When the reaction BH2N(CH3)2* → BHN(CH3)2* + H* on Mo(111) is calculated with r2SCAN+rVV10//rev-vdW-DF2 (remark: not checked against measurements), the energy change of the surface reaction, each species adsorbed on its own is -0.32 eV. When the reaction acac* → CH3C(CH)O* + CH3CO* on Ru(10-15) (acac: acetylacetonate) is calculated with optB88-vdW//rev-vdW-DF2 (remark: not checked against measurements), the energy change of the surface reaction, each species adsorbed on its own is 0.14 eV.